First-principles data

At the WC level, the (0001) face of CuZnAs (P-3m1) (14.4 Å thick film) shows a work function of 5.04 eV.